Simulation summary

According to SevenNet-0 (machine-learned potential), W2ZrN3 (Immm, No. 71) (remark: doubtful: it relaxed to a cell whose proportions differ from the given one's by over 8%) has an atomic volume of 10.6 Å3/atom.
At the EAM (force field) level, W4Ti (R-3m) shows an atomic volume of 16.3 Å3/atom.